Simulation summary

Compound; Case; Functional; Remark; Result
silanol-terminated SiO2 (α-cristobalite, (101) face) with 4.9 single ≡Si–OH sites per nm²; "C atom (in C4H10O2Sb; bonded to 3 H and C; one of 2 alike) of the adsorbed product of the step O-H* + Sb(OEt)3 → O-Sb(OEt)2* + EtOH, surface concentration Γ = 0.61 nm⁻²"; PBEsol ΔSCF on r²SCAN+rVV10 geometries; "its lab check passed, but had no case like this; the product may have lower forms; less sure, as electrons probably drifted into a level that the hole pulls down"; EB(C 1s) (adsorbate-free surface E_vac = 0, calibrated to one experimental line) 290.05 eV
hydroxylated w-ZnO(10-10), 3.0 OH_t + 3.0 OH_b + 3.0 H2O per nm²; "C atom (in C2H5S; bonded to 2 H, C and S) of reacted EtSH (split into C2H5S (on Zn) and H2O (with OH from the slab, with no bond to the surface)), surface concentration Γ = 0.75 nm⁻²"; r²SCAN ΔSCF on r²SCAN+rVV10 geometries; "its lab check passed, but had no case like this; other products may be lower"; EB(C 1s) (adsorbate-free surface E_vac = 0, calibrated to one experimental line) 289.71 eV
hydroxyl-terminated monoclinic HfO2 (-111) (terminal OH: 2.3 nm⁻², bridging OH: 2.3 nm⁻², H2O: 2.3 nm⁻²); "C atom (in C2H6Al; bonded to 3 H and Al; C-Al 1.98 Å) of the adsorbed product of the step O-H* + AlMe3 → O-AlMe2* + CH4, surface concentration Γ = 0.76 nm⁻²"; r²SCAN ΔSCF on r²SCAN+rVV10 geometries; "its lab check passed, but had no case like this; the product may have lower forms"; EB(C 1s) (adsorbate-free surface E_vac = 0, calibrated to one experimental line) 288.19 eV
bare amorphous Al2O3 substrate; "C atom (bonded to H, N and C; one of 2 alike) of intact adsorbed pyridine, surface concentration Γ = 0.90 nm⁻²"; HSE06 ΔSCF on r²SCAN+rVV10 geometries; "one small patch, and a learned potential made the glass; a bond of the surface opens"; EB(C 1s) (adsorbate-free surface E_vac = 0, calibrated to one experimental line) 292.84 eV
bare Cu(111) slab; "C atom (bonded to 3 H and N; one of 2 alike) of intact adsorbed SiH3(NMe2), surface concentration Γ = 1.14 nm⁻²"; r²SCAN ΔSCF on r²SCAN+rVV10 geometries; its lab check passed, but had no case like this; C 1s core-level binding energy (CLBE, Fermi-level reference, aligned to one measured peak) 285.70 eV
bare Ru(0001); "C atom (bonded to 2 H, N and C; one of 4 alike) of intact adsorbed SiH2(NEt2)2, coverage 0.63 per nm²"; PBEsol ΔSCF on r²SCAN+rVV10 geometries; "its lab check passed, but had no case like this; at best metastable, as a reacted form is lower"; C 1s core-level binding energy (CLBE, Fermi-level reference, aligned to one measured peak) 285.06 eV